Calculated properties

Q: What does optB86b-vdW give for BaTe2S (Cmcm)?
A: The net magnetization is 0.00 μ_B/atom.

Experimentally, V2O3 (monoclinic, C2/c) has an ordered moment of 1.2 μB (for V, low-temperature insulating phase).
Q: What does r²SCAN+U give for V2O3 (P-1)?
A: The maximum atomic magnetic moment μ_max is 1.44 μB, the Js is 0.00 T and the energy of the lowest non-ferromagnetic order relative to the ferromagnetic state is -12.1 meV per magnetic atom.